Computed values

When Ti diffusion along the Σ11 (113)[1-10] symmetric tilt grain boundary in fcc Rh is calculated with DFT (r2SCAN) (remark: this method missed its lab check), the Ea along [1-10], with any defect formation energy included is 2.32 eV, the Ea along [33-2], with any defect formation energy included is 3.25 eV, the activation energy difference relative to bulk diffusion, along the easiest direction is -1.41 eV and the activation enthalpy of s·δ·Dgb relative to volume diffusion, lowest-energy direction is -1.45 eV.
We ran DFT (PBEsol) on Ti diffusion along the Σ7 (0001) twist grain boundary in hcp Ru (remark: the same calculation in r2SCAN missed its lab check) and found that its Ea along [3-1-20], with any defect formation energy included is 3.61 eV, its Ea along [-15-40], with any defect formation energy included is 3.61 eV, its activation energy difference relative to bulk diffusion, along the easiest direction is -1.71 eV and its activation enthalpy of s·δ·Dgb relative to volume diffusion, lowest-energy direction is -2.09 eV.
When Co diffusion along the Σ13 (431)[-111] symmetric tilt grain boundary in fcc Cu is calculated with RPBE (remark: the same calculation in r2SCAN missed its lab check), the Ea along [-111], with any defect formation energy included is 1.24 eV and the Ea along [2-57], with any defect formation energy included is 1.24 eV.